DFT results

When AsPSe3 [C2/m, #12] is calculated with PBEsol+D3(BJ) (remark: doubtful: it includes the strain energy of another functional's geometry), the mixing energy relative to P2Se3 and As2Se3 in the C2/m structure is 0.754 meV/atom. When AsP3Se6 [Cm, #8] is calculated with rev-vdW-DF2 (remark: doubtful: the cell and its end members may not have kept one structure), the mixing energy relative to P2Se3 and As2Se3 in the C2/m structure is 4.714 meV/atom.